| compound | space group | case | functional | remark | result |
|---|---|---|---|---|---|
| Y₄FeZn₃ | P4/mmm | - | HSE06 | doubtful: the cell isn't fully relaxed | electronic density of states near the Fermi level (within about 0.4 eV) 0.643 states/eV per atom; spin polarization near EF -6.97 %; max. atomic spin moment ms 2.846 Bohr magnetons |
| IrNi6Ag5 | Immm | - | PBEsol | - | volume 13.3 Å³ per atom |
| TaWSi | Ima2 | (010) facet, 6.0 Å slab | r²SCAN | - | surface energy per unit area 3.24 J m⁻² |
| TiAl2 | Cmmm | Sb substituting for Ti, 1 in 12 | r²SCAN | - | unit cell dimension a 3.950 Å; cell length b 12.17 Å; unit-cell edge length c 4.003 Å; average distance from the dopant site to its 12 nearest neighbors 2.886 Å; relative change in volume per atom 2.000 % |
| Ta₂PdSe₆ | C2/m | neutral Ta vacancy, supercell size: 27 atoms | r2SCAN+rVV10 | - | electronic density of states near the Fermi level (within about 0.4 eV) 0.232 states/eV per atom |
| TaRh₂ | Pnma | (001) facet, 16.5 Å slab | r²SCAN | - | WF 4.23 eV |
| Zr₂Si | I4/mcm | vanadium replacing Zr, 1 of 16 replaced | PBEsol | - | substitution energy 1.13 eV |
| FePt₃Ni₄ | Immm | - | mBEEF | doubtful: it includes the strain energy of another functional's geometry | formation enthalpy -0.22 eV per atom |